At the RPBE on r²SCAN+rVV10 geometries level, one aluminum atom on an unsupported 1H-WS$_{2}$ monolayer with two neighbouring columns of sulfur removed (remark: not checked against measurements; leaving the opening costs more) shows a through-plane migration barrier across the sheet from the landing site of 1.32 eV.

According to HSE06+rVV10 on r²SCAN+rVV10 geometries, isolated Ca atom on substrate-free single-layer h-BN with a 21.8° misorientation tilt boundary of pentagons and heptagons having homonuclear B-B bonds (remark: not checked against measurements) has a through-layer migration barrier for an atom landing on the upper face, relative to its landing site of 5.42 eV and a through-layer migration barrier for an atom landing on the lower face, relative to its landing site of 5.34 eV.

At the HSE06+rVV10 on r²SCAN+rVV10 geometries level, one Cs atom on free-standing pristine monolayer 1T-ZrS2 (remark: not checked against measurements; may not be converged) shows a through-plane migration barrier across the sheet from the landing site of 7.81 eV.

At the rev-vdW-DF2 on r²SCAN+rVV10 geometries level, Ni/1H-WS$_{2}$ free-standing monolayer with two adjacent top-face S monovacancies (one Ni atom) (remark: not checked against measurements) shows a through-layer migration barrier for an atom landing on the upper face, relative to its landing site of 3.78 eV and a through-layer migration barrier for an atom landing on the lower face, relative to its landing site of 2.58 eV.

At the RPBE on r²SCAN+rVV10 geometries level, one Mg atom on free-standing pristine monolayer 1T-HfS2 (remark: not checked against measurements; may not be converged) shows a through-plane migration barrier across the sheet from the landing site of 3.55 eV.

According to RPBE on rev-vdW-DF2 geometries, single Sr adatom on a free-standing pristine 1H-NbS$_{2}$ monolayer (remark: not checked against measurements) has a through-plane migration barrier across the sheet from the landing site of 6.09 eV.

At the RPBE on r²SCAN+rVV10 geometries level, an Re atom adsorbed on free-standing graphene containing a divacancy with 4 N-for-C substitutions around its edge (remark: not checked against measurements; leaving the opening costs more) shows a through-plane migration barrier across the sheet from the landing site of 0.20 eV.

At the HSE06+rVV10 on r²SCAN+rVV10 geometries level, isolated Pt atom on free-standing monolayer 1H-MoS$_{2}$ with one Nb-for-Mo substitution (remark: not checked against measurements) shows a through-plane migration barrier across the sheet from the landing site of 3.57 eV.

According to RPBE on rev-vdW-DF2 geometries, Li single atom + V_S(top) + V_S(bottom), same column, in free-standing 1H-NbS$_{2}$ monolayer (remark: not checked against measurements) has a through-plane migration barrier across the sheet from the landing site of 2.58 eV.

At the RPBE on r²SCAN+rVV10 geometries level, one Fe atom on free-standing monolayer 1H-MoTe2 with two Te vacancies, one in each face and as close as they can be (remark: not checked against measurements; leaving the opening costs more) shows a through-plane migration barrier across the sheet from the landing site of 0.74 eV.

At the r²SCAN+rVV10 level, single Zr atom on suspended 1H-MoS$_{2}$ monolayer with three S-column vacancies surrounding a single ring (remark: not checked against measurements; assumes that the spin changes freely; leaving the opening costs more) shows a through-plane migration barrier across the sheet from the landing site of 2.51 eV.

At the RPBE on r²SCAN+rVV10 geometries level, lone palladium atom on a free-standing one-layer 1T-SnS$_{2}$ membrane with two S vacancies, one in each face and as near each other as possible (remark: not checked against measurements) shows a through-plane migration barrier across the sheet from the landing site of 1.39 eV.

According to HSE06+rVV10 on r²SCAN+rVV10 geometries, a lone Sc adatom on suspended monolayer graphene with a Stone-Wales defect (remark: not checked against measurements) has a through-plane migration barrier across the sheet from the landing site of 4.81 eV.

According to HSE06+rVV10 on r²SCAN+rVV10 geometries, single Sn atom on freestanding pristine monolayer 1T-PtSe$_{2}$ (remark: not checked against measurements; a trap on the path costs more to leave) has a through-plane migration barrier across the sheet from the landing site of 1.55 eV.

At the HSE06+rVV10 on r²SCAN+rVV10 geometries level, single Sr atom on free-standing graphene with a six-atom vacancy (one ring removed) whose 6 edge atoms are each terminated by one H (remark: not checked against measurements; assumes that the spin changes freely) shows a through-plane migration barrier across the sheet from the landing site of 1.94 eV.

At the RPBE on rev-vdW-DF2 geometries level, single Pb adatom on a free-standing pristine 1H-TaS$_{2}$ monolayer (remark: not checked against measurements) shows a through-plane migration barrier across the sheet from the landing site of 6.47 eV.

At the HSE06+rVV10 on r²SCAN+rVV10 geometries level, Na adatom on free-standing 1L 1H-MoS$_{2}$ with a MoS6 nanopore (one Mo and all six S bonded to it absent) (remark: not checked against measurements; the empty opening is metastable; leaving the opening costs more) shows a through-plane migration barrier across the sheet from the landing site of 0.36 eV.

According to r²SCAN+rVV10, one Ir atom on free-standing pristine monolayer 1H-WS2 (remark: not checked against measurements) has a through-plane migration barrier across the sheet from the landing site of 3.71 eV.

At the r²SCAN+rVV10 level, single Nb adatom on a free-standing pristine 1H-WS$_{2}$ monolayer (remark: not checked against measurements; a trap on the path costs more to leave; assumes that the spin changes freely) shows a through-plane migration barrier across the sheet from the landing site of 2.94 eV.

According to RPBE on r²SCAN+rVV10 geometries, one chromium atom on an unsupported GaSe monolayer with one selenium vacancy on the upper side (remark: not checked against measurements; a trap on the path costs more to leave; from below, a trap on the path costs more to leave; the highest hop lies on one face, not in the crossing; leaving the opening costs more) has a through-layer migration barrier for an atom landing on the upper face, relative to its landing site of 1.20 eV and a through-layer migration barrier for an atom landing on the lower face, relative to its landing site of 0.29 eV.

According to rev-vdW-DF2 on r²SCAN+rVV10 geometries, Ag single atom + V_S(top) + V_S(bottom), same column, in free-standing 1H-WS$_{2}$ monolayer (remark: not checked against measurements) has a through-plane migration barrier across the sheet from the landing site of 5.08 eV.

At the r²SCAN+rVV10 on rev-vdW-DF2 geometries level, one nickel atom on free-standing monolayer 1H-TaS$_{2}$ with one tantalum vacancy (remark: not checked against measurements; leaving the opening costs more; noisy, as this method makes the sheet falsely magnetic) shows a through-plane migration barrier across the sheet from the landing site of 0.27 eV and a penetration barrier through the sheet from the most stable site of 0.38 eV.

At the rev-vdW-DF2 on r²SCAN+rVV10 geometries level, isolated Ir atom on substrate-free single-layer h-BN with a 21.8° misorientation tilt boundary of pentagons and heptagons having homonuclear N-N bonds (remark: not checked against measurements; a trap on the path costs more to leave; from below, a trap on the path costs more to leave; the highest hop lies on one face, not in the crossing) shows a through-layer migration barrier for an atom landing on the upper face, relative to its landing site of 0.89 eV and a through-layer migration barrier for an atom landing on the lower face, relative to its landing site of 1.22 eV.

At the rev-vdW-DF2 on r²SCAN+rVV10 geometries level, isolated Ir atom on defective free-standing ML 1H-MoS$_{2}$ (one V_S, upper S sublayer) (remark: not checked against measurements) shows a through-layer migration barrier for an atom landing on the upper face, relative to its landing site of 4.23 eV and a through-layer migration barrier for an atom landing on the lower face, relative to its landing site of 2.14 eV.